First-principles data

Calculations on the gas-phase reaction InMe2(NiPr2) → InMe2(NHiPr) + propene with ωB97M(2)//PBE0-D3(BJ) (remark: not checked against measurements) yield a reaction enthalpy at 298 K of 68.8 kJ/mol. With r2SCAN+rVV10//PBE0-D3(BJ), we obtain for the gas-phase reaction NiI2 → NiI + I (remark: not checked against measurements; spin-orbit coupling is treated only roughly) a reaction enthalpy at 298 K of 286.7 kJ/mol. With PW6B95-D3(BJ)//ωB97X-D3(BJ), we obtain for the insertion AlCl3(g) + SiF2(g) → Al(SiClF2)Cl2(g) an enthalpy of reaction at 298 K of -80.3 kJ/mol. Calculations on the gas-phase reaction Hf(N(CH3)2)4 → Hf(N(CH3)2)3 + N(CH3)2 with ωB97M-V//PBE0-D3(BJ) (remark: not checked against measurements) yield a reaction enthalpy at 298 K of 394.3 kJ/mol. Calculations on the gas-phase reaction RhH(PF3)4 → RhH(PF3)3 + PF3 with r2SCAN+rVV10//PBE0-D3(BJ) (remark: not checked against measurements) yield a reaction enthalpy at 298 K of 145.1 kJ/mol. With optB88-vdW//PBE0-D3(BJ), we obtain for the gas-phase reaction Ru(tmm)(CO)3 → Ru(CO)3 + tmm (tmm: trimethylenemethane) (remark: not checked against measurements; a species has a lower, rearranged form) a reaction enthalpy at 298 K of 414.5 kJ/mol. With RPBE//PBE0-D3(BJ), we obtain for the gas-phase reaction Al(N(CH3)2)2(MeCp) → AlH(N(CH3)2)2 + cyclo[C(CH2)CHCHCHCH] (remark: not checked against measurements) a reaction enthalpy at 298 K of 100.6 kJ/mol. Calculations on the gas-phase reaction Hf(CH3O)(MeCp)2(CH3) + HOSiH2OSiH2OH → Hf(OSiH2OSiH2OH)(MeCp)2(CH3) + CH3OH (second reactant: a molecular model of a pair of neighbouring silanols; surface modeled: silica) with ωB97M-V//ωB97X-D3(BJ) (remark: not checked against measurements) yield an enthalpy of reaction at 298 K of -40.1 kJ/mol, a ΔGr at 1 bar and 100 °C of -25.0 kJ/mol, a ΔGr at 1 bar and 200 °C of -20.6 kJ/mol, a ΔGr at 1 bar and 300 °C of -16.1 kJ/mol and a ΔGr at 1 bar and 400 °C of -11.5 kJ/mol. Calculations on the gas-phase reaction CH3CH2OH + SiH(OSiH3)3 → H2 + Si(OSiH3)3(OCH2CH3) (second reactant: a molecular model of a hydride; surface modeled: silica) with PW6B95-D3(BJ)//ωB97X-D3(BJ) (remark: not checked against measurements) yield an enthalpy of reaction at 298 K of -111.1 kJ/mol. Calculations on the gas-phase reaction Al(CH3)I2 → Al(CH3)I + I with RPBE//PBE0-D3(BJ) (remark: not checked against measurements) yield a reaction enthalpy at 298 K of 300.3 kJ/mol. With rev-vdW-DF2//PBE0-D3(BJ), we obtain for the gas-phase reaction CH3C(O)CHO → OCHCO + CH3 (remark: not checked against measurements) a reaction enthalpy at 298 K of 318.5 kJ/mol. Calculations on the gas-phase reaction HfCpCl3 + SiH3OH → Hf(OSiH3)Cl3 + CpH (second reactant: a molecular model of a lone silanol, in its smallest model; surface modeled: silica) with PW6B95-D3(BJ)//ωB97X-D3(BJ) (remark: not checked against measurements) yield an enthalpy of reaction at 298 K of 11.5 kJ/mol. Calculations on the gas-phase reaction CH3CH2OH → CH3CHOH + H with optB88-vdW//PBE0-D3(BJ) (remark: not checked against measurements) yield a reaction enthalpy at 298 K of 382.0 kJ/mol. Calculations on the gas-phase reaction SiI3OC(CH3)(CHC(CH3)(O)) → SiI2OC(CH3)(CHC(CH3)(O)) + I with rev-vdW-DF2//PBE0-D3(BJ) yield a reaction enthalpy at 298 K of 145.0 kJ/mol. With PBE0-D3(BJ), we obtain for the gas-phase reaction GeCl3(NiPr2) → GeCl3(NHiPr) + propene (remark: not checked against measurements) a reaction enthalpy at 298 K of 72.5 kJ/mol and an entropy of reaction, ΔS_rxn (T = 298 K, P = 1 bar) of 195 J/(mol K). With CCSD(T)//PBE0-D3(BJ), we obtain for the gas-phase reaction Al(CH3CH(CH3)O)Cl2 → AlCl2 + CH3CH(CH3)O (remark: not checked against measurements) a reaction enthalpy at 298 K of 485.3 kJ/mol. With r2SCAN-D4//PBE0-D3(BJ), we obtain for the gas-phase reaction CH3CCN(CH3)CH3 → CH3N(CH3)CCCH2 + H (remark: not checked against measurements) a reaction enthalpy at 298 K of 334.7 kJ/mol. Calculations on the gas-phase reaction SiHMe3 + H2O → SiHMe2(OH) + CH4 with CCSD(T)//PBE0-D3(BJ) yield a reaction enthalpy at 298 K of -100.0 kJ/mol. Calculations on the gas-phase reaction MoOF4 + Si(OCH3)(OSiH3)3 → MoO(CH3O)F3 + SiF(OSiH3)3 (second reactant: a molecular model of a methoxy group; surface modeled: silica) with PW6B95-D3(BJ)//ωB97X-D3(BJ) (remark: not checked against measurements) yield an enthalpy of reaction at 298 K of -46.9 kJ/mol. Calculations on the gas-phase reaction MoO2Cl → MoOCl + O with RPBE//PBE0-D3(BJ) (remark: not checked against measurements) yield a reaction enthalpy at 298 K of 638.0 kJ/mol. Calculations on the gas-phase reaction HN(CH3)2 + cyclo[OSiH2OSiH2OSiH2OSiH2] → CH3N(CH3)SiH2OSiH2OSiH2OSiH2OH (second reactant: a molecular model of a siloxane ring of four Si; surface modeled: silica) with PBE0-D3(BJ)//ωB97X-D3(BJ) (remark: not checked against measurements) yield an enthalpy of reaction at 298 K of 22.9 kJ/mol. Calculations on the gas-phase reaction CoCp(CO) + Si(OH)2(OSiH3)2 → CoH(OSi(OH)(OSiH3)2)Cp(CO) (second reactant: a molecular model of a geminal silanol; surface modeled: silica) with PBE0-D3(BJ)//ωB97X-D3(BJ) (remark: not checked against measurements) yield an enthalpy of reaction at 298 K of 24.3 kJ/mol. Calculations on the gas-phase reaction BMe2(NHtBu) → BMe2(NH2) + Me2C=CH2 with CCSD(T)//PBE0-D3(BJ) (remark: not checked against measurements) yield a reaction enthalpy at 298 K of 57.1 kJ/mol. Calculations on the gas-phase reaction Ta(OMe)5 → TaH(OMe)4 + HCHO with ωB97M(2)//PBE0-D3(BJ) (remark: not checked against measurements) yield a reaction enthalpy at 298 K of 213.8 kJ/mol.